Simulation summary

At the LAK level, TiV₂Cr intermetallic (space group Fm-3m) shows an atomic volume of 14 Å3/atom. At the PBEsol level, sodium tantalum oxide (NaTaO₂) (space group R3m) shows an atomic volume of 11 Å3/atom. According to PET-OMat-S (machine-learned potential), gadolinium nickel lead germanide (Gd₂Ni₈PbGe) (space group Immm) has an atomic volume of 15 Å3/atom. According to PBEsol, strontium copper germanide (SrCuGe) (space group P6₃/mmc) has an atomic volume of 23 Å3/atom. According to optB86b-vdW, Ag2AlGaO4 (space group P2/m) has an atomic volume of 12 Å3/atom. According to PBEsol, strontium silver zinc arsenide (Sr₃Ag₂Zn₂As₄) (space group P-3m1) has an atomic volume of 23 Å3/atom. According to r2SCAN+D3(BJ), Ga₂TeS (space group P3m1) (P3m1 order with 17% unlike pairs) has an atomic volume of 26 Å3/atom. According to LDA, iron palladium antimonide (FePd₆Sb) (space group P4/mmm) (-1.5% biaxial strain in the (001) plane) has an atomic volume of 14 Å3/atom.